Calculated properties

With rev-vdW-DF2, we obtain for the elementary step SiCl₃I* → SiCl₂I* + Cl* on Si-terminated MoSi₂(101̄1) (hexagonal phase) (remark: this method missed its lab check; the surface itself rearranges) an activation barrier from the adsorbed reactant of 0.83 eV and an energy of the transition state relative to the gas-phase reactant of 0.29 eV. Calculations on the reaction O-H* + MoCl5 → O-MoCl4* + HCl at a full inhibitor layer of benzotriazole (bound by benzotriazole + OH* → C6H4N3* + H2O; 2.1 per nm²), less one molecule per cell, on a-SiO₂ with a surface OH coverage of 4.1 per nm² (10 Pa gas pressure, 1.45 nm² cell) with transition-state theory on r2SCAN+rVV10 (remark: not checked against measurements; one patch of a glass that a learned potential made; the reference layer relaxed to a lower form; the slab has a lower form; with estimated vibrations) yield a log10 of the net rate per site in s⁻¹, ignoring competing reactions (250 °C) of 0.9, a log10 of the net rate per site in s⁻¹, ignoring competing reactions (400 °C) of 0.5 and a log10 of the net rate per site in s⁻¹, ignoring competing reactions (550 °C) of 0.3. Calculations on Ti2PbC in P63/mmc with HSE06 (remark: not checked against measurements) yield a ballistic conductance per area (across the (0001) plane) of 0.279 ×10¹⁵ S/m², a ballistic conductance per area (across the (10-10) plane) of 0.698 ×10¹⁵ S/m², a ballistic conductance per area (across the (11-20) plane) of 0.695 ×10¹⁵ S/m², a ballistic conductance per area (across the (10-11) plane) of 0.692 ×10¹⁵ S/m² and a ballistic conductance per area (mean over all planes) of 0.594 ×10¹⁵ S/m². Calculations on fluorinated monoclinic-phase HfO₂(001), 7.6 bridging F per nm², after adsorbing 3.8 HF per nm² (1.05 nm² surface cell) with r2SCAN+rVV10 (remark: from a provisional projection; the starting surface has a lower form) yield a mean F-Hf ICOHP (added F bonded to 1 Hf) of -6.63 eV and a mean F-Hf bond order ICOBI (added F bonded to 1 Hf) of 0.76. With r2SCAN + Boltzmann transport with a constant mean free path, we obtain for BaAu in Pnma, #62 (r2SCAN-relaxed structure, b < c < a) (remark: this method missed its lab check; the mean Hall coefficient's sign depends on the scattering that is assumed; the bands' parts of the mean Hall coefficient nearly cancel, so unequal scattering could change even its sign) an ordinary weak-field Hall coefficient at 295 K (negative if electron-like) (field along a) of -2.68 ×10⁻¹⁰ m³/C, an ordinary weak-field Hall coefficient at 295 K (negative if electron-like) (field along b) of -4.44 ×10⁻¹⁰ m³/C, an ordinary weak-field Hall coefficient at 295 K (negative if electron-like) (field along c) of 1.44 ×10⁻¹⁰ m³/C and an ordinary weak-field Hall coefficient at 295 K (negative if electron-like) (averaged over directions) of -1.89 ×10⁻¹⁰ m³/C. Calculations on the gas-phase dissociative ionization e⁻ + Ru(C2H4)(CO)4 → Ru(CO)4 + C2H4⁺ + 2 e⁻ with B2GP-PLYP-D3(BJ)//ωB97X-D3(BJ) (remark: not checked against measurements) yield a thermochemical threshold energy at 0 K of 11.53 eV. Calculations on polar orthorhombic Hf₀.₅Zr₀.₅O₂ (space group 29) with cation-site Mg at 3.12% and compensating O vacancies on 1.56% of the O sublattice ((001)-oriented film at -1% biaxial strain, single Zr₁₆Hf₁₅MgO₆₃ special quasirandom structure, lowest unconstrained polarization-switching path found for 32 formula units) with LDA (remark: not checked against measurements; the path passes a structure below both polar states) yield a switching barrier of 32.2 meV per formula unit. With DD-PBE0 on HSE06 geometries, we obtain for interstitial O in InGaZnO4 in P2/m (Ga and Zn ordered in rows, charge -1, spin 1/2, about Cs symmetry, nucleus: In with 7 O at 2.17 to 2.36 Å, 3.94 Å from the atom with the most spin) (remark: this charge is never the stable one; the state is in doubt; the isotropic part lacks core polarization) an isotropic ¹¹⁵In hyperfine coupling a of -80.6 MHz and an axial ¹¹⁵In hyperfine coupling b (A∥ = a + 2b) of 2.18 MHz. With HSE06, we obtain for Cr_Pt in free-standing monolayer 1T-PtSe₂ (remark: a hybrid suits the metal reservoir poorly; a lower bound, as the guest's own compounds aren't counted; not checked against measurements) a formation energy when neutral (Pt-rich, with Cr from bcc Cr) of 0.14 eV and a formation energy when neutral (Se-rich, with Cr from bcc Cr) of -1.41 eV. Calculations on the aqueous half-reaction [CeO(H2O)6]²⁺ + 2 H2O + H⁺ + e⁻ ⇌ [Ce(OH)(H2O)8]²⁺ with r2SCAN-D4/SMD//B3LYP-D4 with 12 explicit outer waters (remark: the method's mean absolute error on like measurements is 0.30 V; Ce's f orbital was held fixed, which can move it by several kJ/mol) yield a standard reduction potential vs SHE of 0.83 V. With LDA on rescaled PBEsol geometries, we obtain for the [001] step on the (110) surface of nickel monoaluminide (NiAl) in Pm3̄m, #221 (single-height step on vicinal (210) with 6.1 Å wide terraces, no reconstruction, PBEsol lowest-energy edge at midpoint chemical potentials, minimum coordination number 8 at Al, 0.5 extra Al atoms per repeat unit with respect to the bulk and terraces) (remark: the same calculation in r2SCAN+rVV10 missed its lab check) a step formation energy per period (chemical potentials midway between the pure elements' limits) of 311 meV, a step formation energy per length (chemical potentials midway between the pure elements' limits) of 109.6 meV/Å, a step formation energy per period (Ni-rich, at pure Ni's chemical potential) of 666 meV and a step formation energy per period (Al-rich, at pure Al's chemical potential) of -44 meV. With DD-r2SCAN, we obtain for a vacancy of P in zinc-blende InP in F-43m (net spin 1 μB at charge 0 and 0 μB at charge -1) (remark: one charge is never the lowest (negative U)) a transition level above valence band (0/-1) of 0.96 eV and a transition level below conduction band (0/-1) of 0.52 eV. Calculations on B on Si's site next to a vacancy of Si in zinc-blende SiGe in F-43m (an ordered alloy, in its lowest form at each charge) with HSE06 (remark: the spin is unsure; not checked against measurements) yield a lowest principal value of the elastic dipole (positive if it expands the crystal) (charge -1, Fermi level at the valence band top) of -14.7 eV, a middle principal value of the elastic dipole (positive if it expands the crystal) (charge -1, Fermi level at the valence band top) of -13.2 eV and a highest principal value of the elastic dipole (positive if it expands the crystal) (charge -1, Fermi level at the valence band top) of -12.5 eV. With HISS, we obtain for near-interfacial nitrogen vacancy in the Si₄O₅N₂/Si(001) system (d = 1.0 Å from interface 2 into a-Si₄O₅N₂, local coordination 3 × Si) (remark: one site in one model; the defect moves or rebonds away from this site; the same calculation in HSE06 missed its lab check) a transition level above valence band of Si (+1/0) of 0.60 eV. Calculations on the reaction H2S(g) → SH* + H* (dissociative adsorption) at the two atoms of one dimer (bare Si and bare Si) on otherwise chlorine-terminated Si(001) 2x1 surface (2.36 nm² surface cell) with HSE06-D3(BJ)//r2SCAN+rVV10 with a ωB97M-V cluster correction (remark: r2SCAN+rVV10 missed its lab check on barriers) yield an activation barrier (from the adsorbed state) of 0.46 eV, a transition-state energy (relative to the separated reactants) of -0.77 eV and a reverse barrier of 2.08 eV. Calculations on interstitial Si in TiSi in Pnma with PBEsol + transition-state theory with r2SCAN vibrations (remark: the same calculation in r2SCAN missed its lab check on diffusion in compounds) yield a log10 of the defect's own diffusion coefficient in cm²/s at 300 °C (along b) of -15.8. With B2GP-PLYP-D3(BJ)//ωB97X-D3(BJ), we obtain for gaseous Si(CH2SiMe3)Cl3 (name: trichloro(trimethylsilylmethyl)silane) an adiabatic electron affinity of 0.28 eV. Calculations on an isolated pair of neutral Cd and La atoms (lowest electronic state found, relative to the separate atoms) with scalar-relativistic PBE0 (remark: not checked against measurements) yield an interaction energy (2.4 Å apart) of 1.231 eV, an interaction energy (2.6 Å apart) of 0.269 eV, an interaction energy (2.8 Å apart) of -0.182 eV and an interaction energy (3 Å apart) of -0.356 eV. Calculations on a Cl atom (bonded to Ti of the surface) of the adsorbed product of the step HfCl4 → HfCl3* + Cl* on bare, unpassivated (100) TiN (surface coverage 0.86 nm⁻²) with r2SCAN ΔSCF on r2SCAN+rVV10 geometries (remark: not checked against measurements; the program warned about the relaxation's electronic state; the product may have lower forms) yield a core-level Cl 2p3/2 binding-energy shift (relative to Cl bonded to Hf in gaseous HfCl4, after adding the adsorbate-free surface's work function) of -5.34 eV, an initial-state part of the Cl 2p3/2 shift (relative to Cl bonded to Hf in gaseous HfCl4, after adding the adsorbate-free surface's work function) of -3.11 eV and a final-state (screening) part of the Cl 2p3/2 shift (relative to Cl bonded to Hf in gaseous HfCl4, after adding the adsorbate-free surface's work function) of -2.23 eV. With RPBE at r2SCAN's lattice, we obtain for C on Si's site next to P on Si's site in β-Si3N4 in P63/m (charge -3, C1 symmetry, local vibrational mode: the highest of 5 found about its light atoms, mainly a stretch of N-P) (remark: the defect has a further local mode, which wasn't calculated; further local modes may be missing) a harmonic wavenumber of 1373 cm-1. Calculations on an O atom (bonded to C) of intact adsorbed CO on (0001) face of ruthenium with 25% of its hcp hollows filled by oxygen in a 2×2 superstructure (surface coverage 0.99 nm⁻²) with r2SCAN ΔSCF on r2SCAN+rVV10 geometries (remark: not checked against measurements) yield a core-level O 1s binding-energy shift (relative to O bonded to C in gaseous CO, after adding the adsorbate-free surface's work function) of -5.61 eV, an initial-state part of the O 1s shift (relative to O bonded to C in gaseous CO, after adding the adsorbate-free surface's work function) of -0.70 eV and a final-state (screening) part of the O 1s shift (relative to O bonded to C in gaseous CO, after adding the adsorbate-free surface's work function) of -4.91 eV. With ωB97M-V//ωB97X-D3(BJ), we obtain for the gas-phase dissociative electron attachment e⁻ + SnF(OH)2 → SnF(OH)⁻ + OH (remark: not checked against measurements) a thermochemical threshold energy at 0 K of 0.89 eV. With r2SCAN+rVV10, we obtain for single Zn atom on freestanding 1T-TiS₂ monolayer with two S vacancies at nearest sites on opposite faces (at the site where it adsorbs) a Bader charge of Zn of 0.16 e, a Hirshfeld moment of Zn of 0.01 μB, a net spin moment of 4 μB, a shortest Zn-S distance of 2.46 Å and a shortest Zn-Ti distance of 2.67 Å. With r2SCAN-D4//ωB97X-D3(BJ), we obtain for the gas-phase ion-pair formation e⁻ + PtMe3(OH) → PtMe3⁺ + OH⁻ + e⁻ (remark: not checked against measurements) a thermochemical threshold energy at 0 K of 7.96 eV.